Calculated properties

orthorhombic MnO2 [Pnnm, #58], neutral fluorine at an interstitial site, simulation box of 24 atoms | TM | electronic density of states near the Fermi level (within about 0.4 eV) 0.147 states/eV per atom | spin polarization P close to the Fermi level 23.92 % | total spin magnetic moment of the cell 0.997 μ_B | max. atomic spin moment m_s 2.580 μ_B
orthorhombic CrIr4Ru [Amm2, #38] | r2SCAN | calculated density 18.64 g/cc | mean nearest-neighbour distance 2.647 Å | a-axis length 4.307 Å | b-axis length 2.709 Å | c lattice constant 14.08 Å | average bond length from Ru to its 12 closest atoms 2.702 Å
orthorhombic Ba2Ga4Pd3Sn [C222, #21] | OFR2 | electronic density of states near the Fermi level (within about 0.4 eV) 0.534 states/eV per atom
hexagonal BrIPb [P-62m, #189] | PBEsol | hole eff. mass (directional harmonic avg.) 0.661 m₀ | isotropic shear modulus μ (Hill approximation) 7.51 GPa | Hill Young's modulus E_H 21.18 GPa | c11 45.81 GPa | c12 42.35 GPa | c13 32.91 GPa
Pd8Au3 [C2/m], (100) surface, 8.5 Å film | r2SCAN | electron work function 4.99 eV
cubic InNiPdZn(110) surface [F-43m, #216], thickness t = 6.5 Å | PBEsol | electronic density of states near the Fermi level (within about 0.2 eV) 0.497 states/eV per atom
Ba2Au3Sn4As [P-4m2], neutral As-on-Sn antisite (site 3 of 3), 30-atom cell | r2SCAN | electronic density of states near the Fermi level (within about 0.4 eV) 0.368 states/eV per atom
tetragonal Ba2Pd4Sb3Sc [P-4m2, #115] | HSE06 | electronic density of states near the Fermi level (within about 0.4 eV) 0.431 states/eV per atom
orthorhombic Cl7IRb4 [Amm2, #38] | r2SCAN+rVV10 | calculated E_gap 1.87 eV
monoclinic In4Rh [P2/m, #10], neutral indium-on-rhodium antisite, 30-site supercell, μ_In at the In-rich limit | PET-OMat-S (machine-learned potential) | formation enthalpy 0.53 eV
rhombohedral Al8C3N4 [R-3m, #166], silicon on the carbon site (6-fold site), 1 in every 9 substituted | r2SCAN | electronic density of states near the Fermi level (within about 0.4 eV) 0.100 states/eV per atom
tetragonal C2CrNb2W [P4mm, #99] | MGGAC | electronic density of states near the Fermi level (within about 0.4 eV) 0.492 states/eV per atom